Simulation summary

[DFT-PBEsol] SnPd14Sb (space group No. 123), neutral missing Pd atom (site 3 of 5), 32-atom cell, from the pure elements: ΔEf = 0.64 eV